Computed values

crystal; symmetry; method; result
NiCrO4; Cmcm; HSE; calculated bandgap 3.16 eV
Sc5TaC4; C2/m; r²SCAN; g(EF) 0.31 per eV per atom